Simulation summary

crystal	system	functional	remark	0 K thermochemical threshold energy [eV]
the gas-phase ion-pair formation e⁻ + SiH2Me2 → SiHMe2⁺ + H⁻ + e⁻	-	PBE0-D3(BJ)//ωB97X-D3(BJ)	not checked against measurements	9.95
gas-phase dissociative electron attachment e⁻ + GaH2(OiPr) → GaH(OiPr) + H⁻	-	r2SCAN-D4//ωB97X-D3(BJ)	not checked against measurements	2.56
the gas-phase dissociative electron attachment e⁻ + MeSO3H → CH3SO3⁻ + H	parent molecule: methanesulfonic acid	CCSD(T)//ωB97X-D3(BJ)	not checked against measurements	0.17
gas-phase dissociative electron attachment e⁻ + MoCp2H2 → MoCp2H⁻ + H	-	ωB97M-V//ωB97X-D3(BJ)	not checked against measurements	2.19
gas-phase dissociative ionization e⁻ + SiH3(NHtBu) → SiH2(NHtBu)⁺ + H + 2 e⁻	-	ωB97M-V//ωB97X-D3(BJ)	not checked against measurements	9.95
the gas-phase ion-pair formation e⁻ + AsH2(SiH3) → AsH(SiH3)⁺ (rearranged) + H⁻ + e⁻	-	r2SCAN-D4//ωB97X-D3(BJ)	not checked against measurements	10.48
the gas-phase dissociative electron attachment e⁻ + WOS → WO + S⁻	-	PBE0-D3(BJ)//ωB97X-D3(BJ)	not checked against measurements; a ground state's spin is unsure	2.88
reaction SnHCl(g) + e⁻ → SnCl⁺(g) + H(g) + 2e⁻	-	ωB97M-V//ωB97X-D3(BJ)	not checked against measurements	9.66
electron-induced ionization and fragmentation of an isolated RuH2(CO)2 molecule into a rearranged RuH2(CO)⁺ ion and a neutral CO fragment (2 outgoing electrons)	-	B2GP-PLYP-D3(BJ)//ωB97X-D3(BJ)	not checked against measurements; a ground state's spin is unsure	10.09
gas-phase ion-pair dissociation e⁻ + InCl(OH2) → In(OH2)⁺ + Cl⁻ + e⁻	-	ωB97M-V//ωB97X-D3(BJ)	not checked against measurements	6.07
gas-phase dissociative ionization e⁻ + Mo(NtBu)Br2 → Mo(NtBu)Br + Br⁺ + 2 e⁻	-	B2GP-PLYP-D3(BJ)//ωB97X-D3(BJ)	not checked against measurements	15.46
dissociative electron capture by gaseous Si(O)H2 to give Si(O)H⁻ and atomic hydrogen	-	B2GP-PLYP-D3(BJ)//ωB97X-D3(BJ)	not checked against measurements	1.54